DFT results

## Zr2C (P-3m1)
r²SCAN results
lattice constant a: 3.331 Å
lattice constant c: 5.452 Å
density: 6.164 g/cm³
mean distance to the nearest neighbour: 2.303 Å

## BaCaO2 (No. 129)
GGA-PBEsol results
volume: 18 Å³/atom

## CsTlCu2I4 (No. 23)
HSE results
theoretical smallest direct gap: 4.035 eV

## Ni9AlSn2 (No. 123)
MACE-MPA-0 (machine-learned potential) results
lowest optical phonon at the zone centre (negative if imaginary): 90.14 cm⁻¹

## Pb2MnNSb (P4/mmm)
PET-OMat-S (machine-learned potential) results
remark: not the ground state
lowest optical phonon at the zone centre (negative if imaginary): -123.6 cm⁻¹

## Sr2Cu3O5 (No. 65), (010) biaxial strain, ε = +2%
SOGGA results
density of states within about 0.2 eV of the Fermi level: 0.326 states/eV per atom

## CaCu4In (F-43m), +2% biaxial strain in the (110) plane
r²SCAN results
volume: 16 Å³/atom

## NiHgC6N6 (No. 225)
MACE-MPA-0 (machine-learned potential) results
volume: 22 Å³/atom

## Rh3Co13 (No. 35), (010) biaxial strain, ε = -2%
GGA-PBEsol results
longest distance from Rh to its first shell of neighbours: 2.571 Å
strain normal to the (010) plane: 1.349 %

## HfWCSi (No. 160)
r²SCAN results
density of states within about 0.2 eV of the Fermi level: 0.250 states/eV per atom
mean Fermi velocity: 3.685 10⁵ m/s

## Li2HgGeS2Se2 (No. 42), +2% equibiaxial strain in (001), other strain components zero
DFT-LDA results
theoretical smallest direct gap: 0.933 eV

## YTaO4 (No. 36), +3% [001] uniaxial strain, lateral dimensions fixed
GGA-PBEsol results
mean electron mass: 1.61 m_e